Simulation summary

Y2CoIn8 in P4/mmm was studied in GGA-PBEsol, where its formation energy equals -0.37 eV atom⁻¹.
Hg2Zn3S3Te2 in R3m was studied in r²SCAN, where its formation energy equals -0.49 eV atom⁻¹.